Computed values

A Ga atom (bonded to 4 O; 2.47 Å from the defect) at an O vacancy (charge +2; the missing O was bonded to 1 In and 2 Ga; nearest metals In at 1.8 Å, Ga at 2.2 Å, Ga at 2.5 Å, In at 3.2 Å and Ga at 3.5 Å) in amorphous phase of In-Ga-Zn-O with 1:4:1 cation stoichiometry was studied in HSE06 on r2SCAN geometries (remark: such values missed their lab check; a learned potential made the glass; includes a lasting rearrangement of the glass), where its nuclear quadrupole coupling constant C_Q of ⁷¹Ga equals -15.3 MHz.
Within r2SCAN molecular dynamics, one impact of a neutral 5 eV H atom on bare W(110) (incident along the normal, on a line that passes 0.87 Å from W at the top and 0.84 Å from W 2.1 Å below the top, slab at 0 K, depths below the host's highest atom, negative above it) (remark: one trajectory, not a mean; leaves out the loss to the electrons, which may be larger) is found to have an instantaneous separation r between the projectile and its nearest neighbour at 0.3 fs of 2.85 Å, an instantaneous separation r between the projectile and its nearest neighbour at 2.1 fs of 2.25 Å, an instantaneous separation r between the projectile and its nearest neighbour at 3.8 fs of 1.68 Å, an instantaneous separation r between the projectile and its nearest neighbour at 5.7 fs of 1.24 Å, an instantaneous separation r between the projectile and its nearest neighbour at 6 fs of 1.23 Å and an instantaneous separation r between the projectile and its nearest neighbour at 7.8 fs of 1.56 Å.
Within r²SCAN, Sb substituting for Si at the coincidence interface of tetragonal MoSi2(110) with N-terminated TiN(111) (substituting on the most compressed Si site, one solute atom per 0.71 nm², matched at 4:9 surface cells, rotated by 0.1°, TiN strained by 0.9% and 0.6%) (remark: not checked against measurements; an idealized interface, with no sites tried inside the TiN) is found to have a ΔE_seg from a substitutional site in bulk MoSi2 (negative = attractive) of 1.14 eV.
a shorted capacitor of tetragonal (P4mm) PbZr0.5Ti0.5O3 (001) between Co-ended CoAl(001) electrodes (16 cation planes thick, ending in (Zr,Ti)O2 below and PbO above, ordered alloy, CsCl-type CoAl strained to fit the film, abrupt single-domain model, polarized away from the top interface, planes counted from the interface that the polarization points away from) was studied in r2SCAN+rVV10 (remark: not checked against measurements), where its N(E_F) in cation plane 1 equals 0.049 per eV per cation, its N(E_F) in cation plane 2 equals 0.0087 per eV per cation, its N(E_F) in cation plane 3 equals 0.0026 per eV per cation, its N(E_F) in cation plane 4 equals 0.00042 per eV per cation, its N(E_F) in cation plane 5 equals 0.00015 per eV per cation and its N(E_F) in cation plane 6 equals 1.5e-05 per eV per cation.
Y on La's site in hexagonal La2O3 (P-3m1) (charge +1, spin 1/2, about C1 symmetry, nucleus: La with 7 O at 2.32 to 2.80 Å, 2.8 Å from the atom with the most spin) was studied in PBEsol on HSE06 geometries (remark: the isotropic part lacks core polarization), where its ¹³⁹La isotropic hyperfine coupling constant equals -12.7 MHz and its anisotropic ¹³⁹La hyperfine coupling constant b (A∥ = a + 2b) equals -0.59 MHz.
Ta on Hf's site in HfZrO4 (Pc) (polar orthorhombic phase, Hf and Zr in alternate (001) planes, charge 0, spin 1/2, about C1 symmetry, nucleus: Zr with 7 O at 2.04 to 2.26 Å, 3.46 Å from the atom with the most spin) was studied in HSE06 (remark: hardly checked against measurements for such a metal; the isotropic part lacks core polarization), where its axial hyperfine parameter b of ⁹¹Zr (defined by A∥ = a + 2b) equals -0.38 MHz.
The Ga_Zr-Ta_Zr complex in baddeleyite (zirconium oxide) (charge -1, spin 1/2, about C1 symmetry, nucleus: Zr with 7 O at 2.06 to 2.33 Å, 3.27 Å from the atom with the most spin) was studied in PBEsol on HSE06 geometries, where its ∫(ρ↑ − ρ↓) dV over the atom's Voronoi cell equals 0.086 electrons.
Within HSE06 ΔSCF on r2SCAN+rVV10 geometries, an O atom (in a molecule with no bond to the surface; bonded to H and C; accepting an H bond from O, donating an H bond to O) of intact adsorbed BuOH on α-cristobalite SiO2(101) surface with 2.4 OSi(CH3)3 and 2.4 OH groups per nm² (θ = 0.61 nm⁻²) (remark: not checked against measurements; one of several forms of this termination) is found to have a core-level O 1s binding-energy shift (relative to O bonded to H and C in gaseous BuOH) of -1.19 eV.
Within r2SCAN+rVV10, the band of the wag of H bonded to Ru and Si (2 modes per cell) at the reacting site before the step SiH2Cl* → SiH2* + Cl* (earlier: SiH2Cl2 dissociates at its bond to Cl) on clean Ru(0001) surface (1.0 nm² per periodic cell) (remark: such values missed their lab check in r2SCAN+rVV10; two H had left the Si atom beforehand, which the equation doesn't show) is found to have a position of the band's lowest-lying mode in the harmonic approximation of 376 cm^-1 and a harmonic wavenumber of the highest mode in the band of 404 cm^-1.
Within transition-state theory on r2SCAN-D4//PBE0-D3(BJ), the gas-phase reaction InH2(SiH3) → InH + SiH4 (remark: not checked against measurements) is found to have a log10 of the high-pressure-limit rate constant in s⁻¹ at 200 °C of -2.1, a log10 of the high-pressure-limit rate constant in s⁻¹ at 300 °C of 0.4 and a log10 of the high-pressure-limit rate constant in s⁻¹ at 400 °C of 2.2.
Si on C's site near the interface of SiO2 on 4H-SiC(1-100) (0.2 Å into the amorphous SiO2 from interface 2, at a site bonded to 1 O + 3 Si) was studied in HSE06 (remark: one site in one model; its depth differs with its charge), where its total spin magnetisation in charge state +1 equals 1 μ_B, its nearest-neighbor distance of the Si atom, to C, charge state +1 equals 1.843 Å, its partial charge of the silicon atom from intrinsic atomic orbitals, charge state +1 equals 0.85 e and its max. Hirshfeld spin per atom (Si, q = +1) equals 0.22 μ_B.
The band of the bend of OH bonded to two Hf (the higher in wavenumber of 2 such; one mode per cell) at the reacting site before the step O-H* + AlEt3 → O-AlEt2* + C2H6 on hydroxylated monoclinic HfO2(-111), with 2.3 terminal OH and 2.3 bridging OH per nm² (1.3 nm² cell) was studied in PBEsol (remark: not checked against measurements; rough, from few k-points), where its in-plane infrared intensity I_x + I_y per cell equals 120 km/mol.
Within B3LYP-D4/C-PCM with no outer waters, the water-solvated [As(H2PO4)2(OH)] complex (trigonal pyramidal, singlet, ligand bound by 2 phosphoryl O, protonated at phosphoryl O ×4; ligand, in any protonation state: phosphate) is found to have an O–H bond length of the H with the most positive partial charge of 0.975 Å, a vibrational ZPE of 240.7 kJ mol⁻¹ and a number of atoms directly bonded to the arsenic atom of 3.
the product complex of the gas-phase ligand exchange Al(C2H5)2(CH3) + Al(CH3)3 → Al(C2H5)(CH3)2 + Al(C2H5)(CH3)2 (singlet spin state) was studied in PW6B95-D3(BJ)//ωB97X-D3(BJ) (remark: not checked against measurements), where its ΔH_298 with respect to the isolated reactants equals -94.8 kJ mol⁻¹.
Within HSE06 on r2SCAN geometries, the O atom (of those within 4 Å) whose 1s level changes most at interstitial H (charge -1) in amorphous Ga2O3 (remark: such values missed their lab check; a learned potential made the glass; some sites aren't minima in HSE06; some sites include a lasting rearrangement of the glass; most sites probably have a lower form) is found to have a mean absolute nuclear quadrupole coupling constant C_Q of oxygen-17 across 33 sites of 4.85 MHz, a lowest absolute value of C_Q(¹⁷O) across 33 sites of 2.23 MHz, a largest absolute ¹⁷O quadrupole coupling constant C_Q among 33 sites of 6.61 MHz and a standard deviation (1σ) of the magnitude of the ¹⁷O quadrupolar coupling constant C_Q over 33 sites of 1.08 MHz.
interstitial H near the interface of amorphous Al2O3 on monolayer WSe2 (4.8 Å into the amorphous Al2O3 from interface 1, bonded to 1 O at charge +1, bonded to 2 Al at charge -1) was studied in HSE06+D3(BJ) (remark: one site in one model; shallow levels aren't counted; includes a wider rearrangement of the stack; its depth differs with its charge), where its thermodynamically stable charge state for a Fermi energy at the VBM of single-layer WSe2 equals 1 e and its energetically most favourable defect charge with the Fermi level at the CB edge of a single WSe2 layer equals -1 e.